DFT results

SnSi2 in I-4m2, +0.8% biaxial strain in the (110) plane by DFT (r2SCAN) (remark: without LO-TO splitting) → top zone-centre optical mode 441 1/cm
Ga4As3Sb in Pmm2 by GFN1-xTB (tight binding) (remark: without LO-TO splitting) → top zone-centre optical mode 225 1/cm